Calculated properties

formula, symmetry, system, method, result
intermetallic Pt₈PdAl₂, C2/m, "(001) facet, 11.9 Å thick", r²SCAN+SOC, density of states N(E) averaged over approximately EF ± 0.2 eV 0.777 states/eV per atom
IrRhAl2, Fm-3m, "(110) surface, 8.4 Å film", HSE06, vacuum work function 4.97 eV
strontium iridium germanide (SrIrGe₃), I4mm, "(100) facet, 8.9 Å thick", r²SCAN+SOC, density of states N(E) averaged over approximately EF ± 0.2 eV 0.440 states/eV per atom
sodium silver aluminum selenide (NaAgAl₂Se₄), I4̄, -, B1WC, computed energy band gap 2.77 eV